Formula; Symmetry; Functional; Strongest Raman line [cm-1]; Strongest Raman line percent of area; Strongest Raman line efficiency [×10⁻⁹ per cm per sr]; Total Raman efficiency [×10⁻⁹ per cm per sr]; Mean electronic permittivity
ordered Sn0.25Ge0.5Si0.25; I-42d, tetragonal; r2SCAN; 386; 20; 11000; 55000; 16.16
Ge(SeO3)2; P21/c, monoclinic; r2SCAN; 552; 40; 320; 820; 3.33
KBi2CuS4; Cmc21, orthorhombic; r2SCAN; 52; 23; 18000; 78000; 9.91
ZrS3; P21/m, monoclinic; r²SCAN+rVV10 and r²SCAN; 537; 46; 3600; 8000; 6.98